formula; case; theory; E_bind (Mg_Hf²⁻ + Hᵢ⁺ → (Mg_Hf-Hᵢ)⁻, positive = bound) [eV]; E_bind (Mg_Hf²⁻ + Hᵢ⁻ → (Mg_Hf-Hᵢ)³⁻, positive = bound) [eV]
ferroelectric orthorhombic hafnium(IV) oxide; Hᵢ–Mg_Hf pair; PBE0; 0.87; -0.05